Computed values

crystal; case; method; remark; mean Born effective charge of Al [e]; mean Born effective charge of Hf [e]; mean Born effective charge of Zr [e]; mean Born effective charge of V [e]; mean Born effective charge of O [e]
Al/V co-doped tetragonal Hf₀.₅Zr₀.₅O₂ (P42/nmc) with 9.38% Al and 9.38% V on the cation sites; relaxed lattice parameters and positions (zero stress), one Hf₁₃Zr₁₃Al₃V₃O₆₄ SQS, no configurational averaging; r2SCAN+rVV10; the tetragonal cell is distorted, and is tetragonal only on average; 3.24; 5.25; 5.37; 5.38; -2.56